First-principles data

- clean (010)-oriented NiSi surface (Pnma convention, b shorter than a and c), C atom (bonded to 2 H, C and Ga, and to Ni of the surface) of intact adsorbed GaEt3, coverage 0.89 per nm²: PBEsol ΔSCF on r²SCAN+rVV10 geometries (remark: its lab check passed, but had no case like this; the thin slab distorts; the surface is metastable, as it has a lower form; partly dissociated, with a bond stretched by over 18%; at best metastable, as a reacted form is lower) Fermi-referenced C 1s XPS binding energy calibrated to a single measured peak 283.62 eV
- hydroxylated monoclinic HfO2(001), with 7.6 bridging OH per nm², Cl atom (bonded to Hf of the surface; accepting an H bond from O) of reacted SiMe3Cl (split into C3H9Si (on O) and Cl (on Hf)), coverage 0.95 per nm²: HSE06 ΔSCF on r²SCAN+rVV10 geometries (remark: not checked against measurements; other products may be lower) Cl 2p3/2 core-electron binding energy (CEBE) shift referenced to Cl attached to Si in an isolated Si(CH3)3Cl molecule -2.49 eV
- the reaction CoHCl* + H* → CoCl* + H2* on Co(0001): rev-vdW-DF2 (remark: this method missed its lab check; only an estimate, as no saddle converged) energy barrier measured from the isolated adsorbed reactants 1.07 eV
- amorphous InGaZnO4 of low density (5.53 g/cm³), In atom (bonded to 6 O; 3.96 Å from the defect) at interstitial H (charge +1; as a hydroxyl; nearest metals In at 2.6 Å, In at 2.6 Å, Zn at 2.8 Å, Ga at 3.0 Å and Ga at 3.0 Å): r2SCAN meta-GGA (remark: such values missed their lab check, which had only other elements; a learned potential made the glass) ¹¹⁵In quadrupole coupling C_Q (eQV_zz/h) -161 MHz, asymmetry η_Q of the quadrupole coupling tensor 0.48
- monoclinic (P21/c) Hf0.5Zr0.5O2 with Y on 6.25% of the cation sites and compensating vacancies on 1.56% of the O sites, clamped to the polar phase's (001) plane at -1% biaxial strain, in its own lowest orientation, one quasi-random Hf15Zr15Y2O63 cell: HSE06 on r²SCAN+rVV10 geometries (remark: not checked against measurements) highest occupied state relative to that of the polar Pca2_1 film (anion alignment) -0.08 eV, E_CBM − E_CBM(polar Pca21 film), aligned at the anions 0.30 eV
- (111) surface of silicon with one F atop every top-layer Si atom, etch step (*Si)3SiF + FNO(g) → (*Si)2SiF2 + *Si(NO) (FNO breaking the Si-Si back bond), 1.15 nm² cell: r²SCAN+rVV10 (remark: this method missed its lab check on barriers; a lower path may exist; a structure isn't fully relaxed; other bonds change too; the path was followed in a higher electronic state) barrier height for the reverse reaction 2.60 eV
- bond scission in Mo(H2O)(NH)* to give Mo(NH)* and H2O* on a β-Mo2N(001) slab terminated by Mo and N atoms: harmonic transition-state theory on r²SCAN+rVV10//rev-vdW-DF2 (remark: the same calculation in rev-vdW-DF2 missed its lab check on barriers; the program warned about an electronic state) log₁₀(k_−1/s⁻¹), reverse step, per site with θ = 1 for each reacting adsorbate, T = 300 °C 10.4
- gas-phase reaction YCl3(NH2Me) → YCl3 + MeNH2: a collision-limit estimate on ωB97M-V//PBE0-D3(BJ) (remark: not checked against measurements) common logarithm of an upper bound on the high-pressure-limit rate constant in s⁻¹ at 200 °C 0.6, common logarithm of an upper bound on the high-pressure-limit rate constant in s⁻¹ at 300 °C 3.6, common logarithm of an upper bound on the high-pressure-limit rate constant in s⁻¹ at 400 °C 5.7
- LuNi2 Laves phase (space group Fd-3m), r2SCAN structure: HSE06 hybrid DFT Sharvin conductance per unit area through the (001) plane 0.439 ×10¹⁵ S/m², Sharvin conductance per unit area through the (110) plane 0.456 ×10¹⁵ S/m², Sharvin conductance per unit area through the (111) plane 0.463 ×10¹⁵ S/m²
- bare Ru(0001), band of the symmetric C-H stretch of CH3 bonded to C (one mode per cell) at the reacting site after the step EtSH → SEt* + H* (EtSH dissociates at a bond to H), 1.0 nm² cell: DFT (PBEsol) (remark: such values missed their lab check in r2SCAN+rVV10; the product may have lower forms) harmonic frequency 2942 cm^-1
- low quartz (silica), defect pair of C substituting for O and Mg substituting for Si, charge +1, C1 symmetry: RPBE at r²SCAN's lattice shortest C–O bond length at the defect (72-site supercell, single k-point) 1.360 Å
- gaseous SiOBr, name: bromooxosilicon: r²SCAN-D4//ωB97X-D3(BJ) (remark: not checked against measurements) IE_v 10.02 eV, EA_vert 2.44 eV, EA_adiab 3.02 eV, vertical detachment energy of the anion 3.48 eV
- Si-for-Ru substitution at the Σ5 (210)[001] symmetric tilt grain boundary in RuAl of CsCl type, one solute atom per 1.19 nm²: DFT (PBEsol) (remark: not checked against measurements) Δ(2γ_int) per solute atom in the Rice-Wang model, solute at its most stable site on either fracture surface (negative = embrittling) -0.89 eV
- hydroxylated α-Al2O3(0001), with 15.3 bridging OH per nm², surface O atom (bonded to H and 2 Al, and to Ru of the adsorbate; donating 2 H bonds to O; 0.1 Å above the adsorbate-free surface's top heavy atom) beside the adsorbed product of the step Ru(chd)(CO)3 → Ru(chd)(CO)2* + CO (chd = 1,3-cyclohexadiene), coverage 0.73 per nm²: PBEsol ΔSCF on r²SCAN+rVV10 geometries (remark: its lab check passed, but had no case like this; the product may have lower forms) O 1s binding energy (referenced to the vacuum level of the adsorbate-free surface, calibrated to one measured line) 535.64 eV, O 1s CLS relative to the substrate component 1.30 eV
- t-phase HfO2 (space group P42/nmc) with 3.12 cation% La and 3.12 cation% Nb, stress-free, one quasi-random Hf30LaNbO64 cell: r2SCAN meta-GGA (remark: not checked against measurements; the tetragonal cell is distorted, and is tetragonal only on average) calculated E_g (counting any defect levels) 3.60 eV
- SiGe (F-43m) with Sb replacing 1.56% of the Si atoms (3.7×10²⁰ cm⁻³), ordered alloy, periodic array of neutral dopants, at the undoped r2SCAN lattice, no spin-orbit coupling: LAK on r²SCAN geometries (remark: not checked against measurements) band velocity renormalization v/v_undoped at the Fermi surface (corrected for Brillouin-zone folding) 0.99, Bloch character of the unfolded band at the Fermi energy 96 %, Sb band character at E_F 3.8 %, pre-doping band weight on the replaced atom at E_F 0.7 %